1. IrO2 (space group Pa-3), F substituting for O, 12.5% F: r2SCAN electronic DOS in a window of about ±0.4 eV centered on the Fermi energy 0.573 states/eV per atom
2. Zr5Fe4Rh(101) surface (space group P4/mmm, tetragonal), 6.2 Å film: PBEsol γ_surf 2.5 J/m2